First-principles data

PBE0-D3(BJ) on r2SCAN+rVV10 geometries predicts that one HCl molecule in densified a-SiO₂ (diffusion bottleneck of a single cell, in an Si10O10 ring, centered 2.08 Å from the closest atom of the guest-free glass, closest contact d(H–O) = 1.97 Å) (remark: not checked against measurements; the glass is a bond-switching model; for the intact gas, which may also react with the glass) has an overall permeation barrier along the optimal minimum-energy path (MEP) through the glass, referenced to the isolated gas species of 1.65 eV and an ETS − E_min for diffusion (TS: highest point of the easiest path through the glass, min: lowest-energy site) of 2.04 eV. one-shot HSE06 on r2SCAN+rVV10 orbitals and geometries gives a Pca2_1 ZrO₂ (100) slab in vacuum (2 cation layers) (polar axis along c, 2 H₂O adsorbed on each surface per 26 Å² cell) (remark: this method missed its lab check; sensitive to the arrangement of H; the k-mesh can miss a band edge) an average bulk-referenced IP of the two surfaces of 6.89 eV. DFT-PBEsol gives beta′-AgCd (remark: not checked against measurements; the lattice has imaginary phonons at 295 K in one or more functionals) a ρ₀ × λ, isotropic constant electron mean free path of 8.91 ×10⁻¹⁶ Ω m². rev-vdW-DF2 predicts that the ScI adsorbate on the Al/Sc-terminated Al₃Sc(111) facet (remark: this method missed its lab check) has a formation energy E_f with respect to solid scandium and gaseous HI and H₂ of -2.33 eV.